* tetragonal Ru5Zr2MgB2 [P4/mbm, No. 127]: r2SCAN interband part of Im ε(ω) at a photon energy of 0.5 eV 78, interband part of Im ε(ω) at a photon energy of 0.75 eV 59, interband part of Im ε(ω) at a photon energy of 1 eV 39, interband part of Im ε(ω) at a photon energy of 1.25 eV 27, interband part of Im ε(ω) at a photon energy of 1.5 eV 20, interband part of Im ε(ω) at a photon energy of 2 eV 18
* rhombohedral Al2Pd4MgLa [R-3m, No. 166]: r2SCAN interband part of Im ε(ω) at a photon energy of 3 eV 6.4, interband part of Im ε(ω) at a photon energy of 5 eV 5.2